formula & system & functional & remark & result \\
\hline
amorphous TiO$_2$ with 4.1×10¹⁴ OH/cm² & reaction O-H* + Mo(C6H6)2 → O-Mo(C6H6)(C6H6·H)*, simulation cell cross-section 1.46 nm² & HSE06-D3(BJ)//r2SCAN+rVV10 & r2SCAN+rVV10 missed its lab check on barriers; a lower path may exist; an electron probably moves on adsorption; one patch of a glass that a learned potential made; the adsorbed molecule is an ion; the path was followed in a higher electronic state & activation barrier (from the adsorbed state) 1.46 eV \\
amorphous Ta2O5 with 4.7 OH per nm², carrying the product of Ru(chd)(CO)3 → Ru(chd)(CO)2* + CO & reaction Ru(chd)(CO)2* + H2 → Ru(chd)(CO)2(H2) (which leaves the surface), 1.27 nm² cell & optB88-vdW//r2SCAN+rVV10 & not checked against measurements; one patch of a glass that a learned potential made; the precursor's own reaction is doubtful; the saddle may be that of another motion; the slab has a lower form & activation barrier (from the adsorbed state) 0.54 eV; transition-state energy (relative to the separated reactants) 0.43 eV \\
clean ruthenium (10-10) surface & reaction MoOCl4 → MoOCl3* + Cl*, simulation cell cross-section 0.92 nm² & r2SCAN+rVV10 & this method missed its lab check on barriers; a bond of the adsorbed molecule is much longer than in the gas; other bonds change too; r2SCAN+rVV10's magnetism here may be an artefact & activation barrier (from the adsorbed state) 0.18 eV \\
α-cristobalite SiO2(101) with 4.9 Cl per nm² & reaction RuCp2 → Ru(C5H5)* + C5H5* (opening one of the surface's Si-O bonds; RuCp2 = bis(cyclopentadienyl)ruthenium), 1.63 nm² cell & ωB97M-V//r2SCAN+rVV10 & r2SCAN+rVV10 missed its lab check on barriers; other bonds change too & activation barrier (from the adsorbed state) 5.83 eV; transition-state energy (relative to the separated reactants) 5.25 eV \\
pristine Si$_{0.5}$Ge$_{0.5}$(100) with tilted dimers in a p(2×2) arrangement & reaction Si3H8 → SiH(SiH3)2* + H*, simulation cell cross-section 1.22 nm² & r2SCAN+rVV10 & this method missed its lab check on barriers; a lower path may exist; one random arrangement of the alloy & activation barrier (from the adsorbed state) 0.20 eV; transition-state energy (relative to the separated reactants) -0.57 eV \\
W(110) with a (2×1) overlayer of 0.5 ML O in threefold hollow sites & reaction MoCl5 → MoCl4* + Cl* at a full inhibitor layer of butanethiol (bound by BuSH → C4H9S* + ½ H2; 5.3 per nm²), less one molecule per cell,, simulation cell cross-section 1.70 nm² & rev-vdW-DF2//r2SCAN+rVV10 & not checked against measurements; an unconfirmed saddle; the adsorbed precursor is ionized, so this holds only at about one per cell; the reference layer relaxed to a lower form & activation barrier (from the adsorbed state) 0.81 eV \\
2×1 reconstruction of Si(100) with one NH$_2$ and one H coadsorbed on each dimer and NH$_2$ at the same end of every dimer in a row & reaction MoOCl4 → MoCl4* + O*, simulation cell cross-section 1.18 nm² & rev-vdW-DF2//r2SCAN+rVV10 & r2SCAN+rVV10 missed its lab check on barriers; an electron probably moves on adsorption & activation barrier (from the adsorbed state) 0.96 eV \\
a-Si$_3$N$_4$ slab terminated by NH$_2$ (4.3 nm⁻²) and NH (4.3 nm⁻²) & reaction C2H2N3* + H2O → triazole + OH* at a full inhibitor layer of 1,2,4-triazole (bound by triazole + NH2* → C2H2N3* + NH3; 3.4 per nm²), simulation cell cross-section 1.16 nm² & HSE06-D3(BJ)//r2SCAN+rVV10 & r2SCAN+rVV10 missed its lab check on layers' densities and losses; a higher saddle may lie on the way; a lower path may exist; its edge-sharing tetrahedra may be unusually reactive; one patch of a glass that a learned potential made; the slab has a lower form & activation barrier (from the adsorbed state) 2.43 eV; transition-state energy (relative to the separated reactants) 1.75 eV \\
a-Al$_2$O$_3$ surface covered with fluorine at 7.2 atoms/nm² & reaction MoCl5 → MoCl4* + Cl*, simulation cell cross-section 1.11 nm² & rev-vdW-DF2//r2SCAN+rVV10 & r2SCAN+rVV10 missed its lab check on barriers; includes a rearrangement of the surface; one patch of a glass that a learned potential made; the adsorbed molecule has a nearly broken bond; the saddle may be that of another motion; the slab has a lower form & activation barrier (from the adsorbed state) 1.35 eV \\
wurtzite CoO(0001) with 5.7 bridging OH per nm² (a model of cobalt's native oxide), carrying the product of Mo(CO)6 → Mo(CO)5* + CO & reaction Mo(CO)5* + H2 → Mo(CO)5(H2) (which leaves the surface), simulation cell cross-section 1.40 nm² & rev-vdW-DF2//r2SCAN+rVV10 & not checked against measurements; this method nearly closes the oxide's gap & activation barrier (from the adsorbed state) 0.74 eV; transition-state energy (relative to the separated reactants) 0.66 eV; reaction energy (from the separated reactants to the adsorbed products) 0.30 eV; reaction energy (from the separated reactants to the separated products) 0.63 eV; desorption energy of the gaseous product 0.33 eV \\
bare Pt(111) & reaction C4H7O* + H2O → butanal + OH* at a full inhibitor layer of butanal (bound by butanal → C4H7O* + ½ H2; 5.4 per nm²), 1.67 nm² cell & r2SCAN+rVV10 & this method missed its lab check on layers' densities and losses & activation barrier (from the adsorbed state) 1.63 eV; transition-state energy (relative to the separated reactants) 1.39 eV; reaction energy (from the separated reactants to the adsorbed products) 0.84 eV \\
amorphous MoO3 with 4.1 OH per nm² (a model of molybdenum's native oxide), carrying the product of O-H* + Ru(tmm)(CO)3 → O-Ru(CO)3(tmm·H)* & reaction Ru(CO)3(tmm·H)* + H2 → RuH(CO)3(tmm·H)* + H* (with that H on an atom that held the fragment), simulation cell cross-section 1.46 nm² & r2SCAN+rVV10 & not checked against measurements; a lower path may exist; one patch of a glass that a learned potential made; the path was followed in a higher electronic state & activation barrier (from the adsorbed state) 1.93 eV; transition-state energy (relative to the separated reactants) 1.69 eV \\
hydroxylated m-ZrO$_2$(-111) slab carrying 4.5 bridging OH per nm² & reaction Ru(acac)2(CO)2 → RuC12H14O6* (in which its C bonds to the surface's O; Ru(acac)2(CO)2 = bis(acetylacetonato)dicarbonylruthenium), simulation cell cross-section 1.33 nm² & rev-vdW-DF2//r2SCAN+rVV10 & r2SCAN+rVV10 missed its lab check on barriers; crowded by its periodic images; includes a rearrangement of the surface; the adsorbed molecule has a nearly broken bond; the saddle may be that of another motion & activation barrier (from the adsorbed state) 2.71 eV \\
amorphous HfO$_2$ with 6.7×10¹⁴ OH/cm² & reaction C8H11O3Si* + H2O → C8H12O3Si + OH* at a full inhibitor layer of trimethoxy(phenyl)silane (bound by SiPh(OMe)3 + H* → SiC8H11O2* + CH4O; 2.5 per nm²), simulation cell cross-section 1.19 nm² & ωB97M-V//r2SCAN+rVV10 & r2SCAN+rVV10 missed its lab check on layers' densities and losses; a higher saddle may lie on the way; an unconfirmed saddle; one patch of a glass that a learned potential made & activation barrier (from the adsorbed state) 1.24 eV; transition-state energy (relative to the separated reactants) 0.42 eV \\
bare NiSi(010) surface, indexed in Pnma with b as the shortest axis & reaction [C6H5N]H* + Ru(EtCp)2 → [C6H5N]Ru(EtCp)* + EtCpH (Ru(EtCp)2 = bis(ethylcyclopentadienyl)ruthenium) at a full inhibitor layer of aniline (bound by aniline → C6H6N* + H*; 2.7 per nm²), less one molecule per cell,, simulation cell cross-section 1.13 nm² & optB88-vdW//r2SCAN+rVV10 & not checked against measurements; crowded by its periodic images; from a constrained structure, not a true saddle; the slab has a lower form & activation barrier (from the adsorbed state) 4.08 eV \\
Mo(110), with half a layer of O in threefold hollows (2×1) & reaction Ru(tmm)(CO)3 → RuC6H6O2* + CO* (Ru(tmm)(CO)3 = tricarbonyl(trimethylenemethane)ruthenium), 1.12 nm² cell & r2SCAN+rVV10 & this method missed its lab check on barriers; a lower, reacted state exists & activation barrier (from the adsorbed state) 0.55 eV \\